Simulation summary

rev-vdW-DF2 predicts that an ordered monolayer of the amine C18H39N (R-NH2 → RNH2*, R = octadecyl) on uncovered (110) surface of TiO₂ with the rutile structure (5.23 molecules/nm², 2 per cell) (remark: this kind of calculation missed its lab check; sensitive to the slab's thickness; such tilts were far too large; not every molecule is bonded to the surface) has an average tilt of the tails away from the perpendicular to the surface of 26 degrees.